Calculated properties

- oxygen vacancy with incorporated sulfur near the interface between amorphous HfO2 and the amorphous InGaZn4O7 beneath it, 0.2 angstroms inside the HfO2 (amorphous) from interface 1: HSE06 (remark: one site in one model; this method missed its lab check) isotropic S-33 hyperfine coupling of the atom with the most spin (charge state +1) 17.4 MHz
- missing O atom with S added, near the boundary of amorphous SiO2 on amorphous InGaZnO4 (model 2), 0.5 angstroms inside the InGaZnO4 (amorphous) from interface 1: HSE06 (remark: one site in one model; this method missed its lab check) isotropic S-33 hyperfine coupling of the atom with the most spin (charge state +3) 23.2 MHz